Simulation summary

Compound  Symmetry  System  Functional  Remark  Mean phonon-defect scattering rate τ⁻¹ at a frequency of 2 THz [ns⁻¹]  Mean phonon-defect scattering rate τ⁻¹ at a frequency of 3 THz [ns⁻¹]  Mean phonon-defect scattering rate τ⁻¹ at a frequency of 4 THz [ns⁻¹]  Mean phonon-defect scattering rate τ⁻¹ at a frequency of 6 THz [ns⁻¹]  Mean phonon-defect scattering rate τ⁻¹ at a frequency of 8 THz [ns⁻¹]  Mean phonon-defect scattering rate τ⁻¹ at a frequency of 12 THz [ns⁻¹]
4H-SiC  P63mc  F_C defect, 4H polytype, C(h) site, q = +3, no phonon-carrier scattering, defect concentration 1×10²⁰ cm⁻³  HSE06 (partly with r2SCAN force constants) + T-matrix and Boltzmann transport  the same calculation in r2SCAN missed its lab check on dopants that give free carriers; the defect's scattering is probably a little low; rough, as a distortion around the defect is nearly unstable  0.80  14  240  31  100  79